According to HSE06 ΔSCF on r2SCAN+rVV10 geometries, a surface Hf atom (bonded to 6 O, and to N of the adsorbate; 1.5 Å below the adsorbate-free surface's top heavy atom) beside the adsorbed product of the step O-H* + Ta(NMe2)5 → O-Ta(NMe2)4* + HNMe2 on amorphous HfO2 with a surface OH density of 6.7 nm⁻² (surface coverage 0.84 nm⁻²) (remark: its lab check passed, but had no case like this; one small patch, and a learned potential made the glass; its calibration, in a metal, may not carry over; the product may have lower forms; less sure for a transition metal in a compound) has an EB(Hf 4f7/2) (adsorbate-free surface E_vac = 0, calibrated to one experimental line) of 21.06 eV.